{"formula": "beta-Ga2O3", "sg": "C2/m", "case": "(100) surface, 6.0 Å film", "xc": "DFT (PBEsol)", "calculated band gap [eV]": 2.2, "experimental value": "bulk Ga2O3 (β, C2/m): optical gap = 4.7 eV (single crystal, (100) face, UV transmission)"}
{"formula": "YAuO₂", "sg": "P6₃/mmc, No. 194", "case": "(0001) biaxial strain, ε∥ = -1.5%", "xc": "DFT (PBE)", "lattice constant a [Å]": 3.528, "lattice constant c [Å]": 12.24}